Simulation summary

With rev-vdW-DF2, we obtain for MoReS$_4$ (space group P-6m2, No. 187) a density of states within about 0.2 eV of the Fermi level of 0.591 states/eV per atom, a spin polarisation near the Fermi level of 8.91 % and a largest spin moment on one atom of 0.239 μB.
With PBE+U, we obtain for Y2AgO4 (space group I4/mmm) (remark: doubtful) a density of states within about 0.2 eV of the Fermi level of 0.074 states/eV per atom.
Calculations on Si$_5$C (space group I-4m2, No. 119) (-1% strain applied along the [001] axis) with DFT-r2SCAN yield a density of states within about 0.2 eV of the Fermi level of 0.031 states/eV per atom.
Calculations on RuNbO$_4$ (space group Cmmm, No. 65) (at a pressure of 10 GPa) with DFT-PBE yield a density of states within about 0.2 eV of the Fermi level of 0.662 states/eV per atom and a spin polarisation near the Fermi level of -22.77 %.
Calculations on BaCaNb2O6 (space group P4/mmm) (-1.5% biaxial strain in the (001) plane) with r²SCAN+rVV10 (remark: doubtful) yield a density of states within about 0.2 eV of the Fermi level of 0.241 states/eV per atom.
Calculations on ZnRuP2 (space group R3m) (+2.4% biaxial strain in the (0001) plane, other dimensions held) with DFT-PBE yield a density of states within about 0.2 eV of the Fermi level of 0.797 states/eV per atom and a mean Fermi velocity of 3.393 10⁵ m/s.
Calculations on Ti$_2$PtS$_4$Se$_2$ (space group P-3m1, No. 164) with r²SCAN+rVV10 yield a density of states within about 0.2 eV of the Fermi level of 0.105 states/eV per atom.
Calculations on TiHfCN (space group R-3m) (-1% uniaxial strain along [11-20]) with DFT-PBE yield a density of states within about 0.2 eV of the Fermi level of 0.308 states/eV per atom.
With DFT (LDA), we obtain for NaLaSi$_4$ (space group Pmmm, No. 47) a density of states within about 0.2 eV of the Fermi level of 0.536 states/eV per atom.
Calculations on Ti3IrSi4 (space group Pm) (-2.25% uniaxial strain along [100]) with r²SCAN+D3(BJ)-ATM yield a density of states within about 0.2 eV of the Fermi level of 0.546 states/eV per atom, an energy relative to the unstrained cell of 5.607 meV/atom and a uniaxial stress, positive in tension of -5.556 GPa.
With rev-vdW-DF2, we obtain for MoCo$_2$ (space group Fd-3m, No. 227) a density of states within about 0.2 eV of the Fermi level of 1.736 states/eV per atom, a spin polarisation near the Fermi level of -14.89 % and a largest spin moment on one atom of 0.473 μB.
With DFT (LDA), we obtain for PbCdS$_2$ (space group P4/mmm, No. 123) (at a pressure of 1.5 GPa) a density of states within about 0.2 eV of the Fermi level of 0.151 states/eV per atom and a mean Fermi velocity of 6.428 10⁵ m/s.
Calculations on Os$_2$MgZn$_4$Ga (space group R-3m, No. 166) with DFT-PBEsol yield a density of states within about 0.2 eV of the Fermi level of 0.400 states/eV per atom.
Calculations on TiMoSe$_2$Te$_2$ (space group P-6m2, No. 187) with DFT (LDA) yield a density of states within about 0.2 eV of the Fermi level of 0.520 states/eV per atom.
With DFT (LDA), we obtain for CuSn$_3$O$_4$ (space group P4mm, No. 99) (at a pressure of 6 GPa) a density of states within about 0.2 eV of the Fermi level of 0.213 states/eV per atom.
Calculations on BaPt$_5$ (space group P6/mmm, No. 191) (+1.5% (0001) biaxial strain, out-of-plane dimension fixed) with DFT-r2SCAN yield a density of states within about 0.2 eV of the Fermi level of 0.605 states/eV per atom, an energy relative to the unstrained cell of 8.205 meV/atom and a mean in-plane stress, positive in tension of 4.458 GPa.